With DFT-LDA, we obtain for a (010) film of Nb3Ru (about 9 Å thick ({110} on the underlying cubic axes), with Ta for the outermost Nb) a density of states within about 0.2 eV of the Fermi level of 0.800 states/eV per atom.
With GGA-PBEsol, we obtain for a (11-20)-cut slab of AlB2 (about 8 Å thick, with Zr for the outermost Al) a density of states within about 0.2 eV of the Fermi level of 0.364 states/eV per atom.
Calculations on the Zr3Ti3GeSi2(10-10) surface [P-62m, No. 189] (18.2 Å film) with WC yield a density of states within about 0.2 eV of the Fermi level of 0.868 states/eV per atom.
Calculations on the (001) surface of bct Sn [I4/mmm] (16.9 Å film) with GGA-PBEsol yield a density of states within about 0.2 eV of the Fermi level of 0.496 states/eV per atom.